Simulation summary

DFT-LDA predicts that hexagonal V₂NbN₃ (space group P-6) (+2.25% biaxial strain in the (0001) plane) has a computed band gap of 0.00 eV.